DFT results

compound	symmetry	theory	remark	high-frequency edge of the phonon DOS [cm⁻¹]
BiFeTaO₆	P4₂nm	r²SCAN+U	has imaginary modes; may be too low, without LO-TO splitting	780